DFT results

Formula; System; Method; Remark; Solution energy E_sol of Ge from rutile-type GeO2, with release of monoclinic HfO2 [eV per Ge]; ΔE_vac(doped) − ΔE_vac(undoped), both taken as the originally higher-E_vac face minus the originally lower one [eV]
slab model of the monoclinic Hf0.5Zr0.5O2 (001) surface (P21/c, free-standing, 6 cation layers); Hf and Zr in alternate planes, 2×1 cell, bare, doped with 1 Ge for Hf per 53 Å² cell, dopants in the outermost cation layer at the face with the lower vacuum level before doping; r2SCAN+rVV10; "not checked against measurements; includes a lasting rearrangement of the host"; -0.385; -0.68